[scalar-relativistic ωB97M-V] isolated system of one neutral cadmium atom and one neutral mercury atom, lowest electronic state found, classical scattering, repulsive part of the potential, vs. center-of-mass energy (remark: not checked against measurements): diffusion cross-section Q⁽¹⁾ at E = 100 eV = 5.88 Å², diffusion cross-section Q⁽¹⁾ at E = 300 eV = 3.82 Å², diffusion cross-section Q⁽¹⁾ at E = 1000 eV = 2.18 Å², diffusion cross-section Q⁽¹⁾ at E = 3000 eV = 1.23 Å²
[scalar-relativistic PBE0] isolated system of one neutral boron atom and one neutral iridium atom, lowest electronic state found, classical scattering, repulsive part of the potential, vs. center-of-mass energy (remark: not checked against measurements): diffusion cross-section Q⁽¹⁾ at E = 100 eV = 2.49 Å², diffusion cross-section Q⁽¹⁾ at E = 300 eV = 1.50 Å², diffusion cross-section Q⁽¹⁾ at E = 1000 eV = 0.729 Å², diffusion cross-section Q⁽¹⁾ at E = 3000 eV = 0.334 Å²
[scalar-relativistic ωB97M-V] isolated system of one neutral bromine atom and one neutral silver atom, lowest electronic state found, classical scattering, repulsive part of the potential, vs. center-of-mass energy (remark: not checked against measurements): diffusion cross-section Q⁽¹⁾ at E = 100 eV = 4.58 Å², diffusion cross-section Q⁽¹⁾ at E = 300 eV = 2.98 Å², diffusion cross-section Q⁽¹⁾ at E = 1000 eV = 1.68 Å², diffusion cross-section Q⁽¹⁾ at E = 3000 eV = 0.876 Å²
[scalar-relativistic MP2] isolated system of one neutral lithium atom and one neutral rhenium atom, lowest electronic state found, classical scattering, repulsive part of the potential, vs. center-of-mass energy (remark: not checked against measurements): diffusion cross-section Q⁽¹⁾ at E = 100 eV = 2.07 Å², diffusion cross-section Q⁽¹⁾ at E = 300 eV = 1.13 Å², diffusion cross-section Q⁽¹⁾ at E = 1000 eV = 0.518 Å², diffusion cross-section Q⁽¹⁾ at E = 3000 eV = 0.220 Å²